- ScZnRhO4 (space group Imma, #74), ε_biax = -0.75% in the (100) plane: HISS computed band gap 3.78 eV
- NaCuS (space group P4/nmm): HSE computed band gap 1.61 eV